Computed values

orthorhombic Hf<sub>2</sub>Pd<sub>4</sub>ScSi<sub>4</sub> (space group Immm, orthorhombic) by r2SCAN meta-GGA -> number of electrons in occupied 3p states per Si atom 3.0, Si 3p-band center vs. E<sub>F</sub> (occupied states) -3.72 eV
orthorhombic AuRbSe (space group Pmma, orthorhombic) by r²SCAN+rVV10 -> energy separation ΔE to the next valence band 0.22 eV